Simulation summary

Calculations on ordered AgIn0.5Ga0.5Te2 (No. 82) (pressure: 2 GPa) with DFT (PBEsol) (remark: without LO-TO splitting) yield a highest optical phonon frequency at Γ of 207 cm⁻¹.
With HSEsol, we obtain for Ba2AuO2Cl (No. 166) a theoretical energy gap of 3.46 eV.
Calculations on Mg2STe (P3m1) with CHGNet 0.3.0 (machine-learned potential) (remark: without LO-TO splitting) yield a highest optical phonon frequency at Γ of 328 cm⁻¹.
Calculations on Ru3P2 (No. 164) with optB86b-vdW yield a formation energy from the elements of -0.44 eV/atom.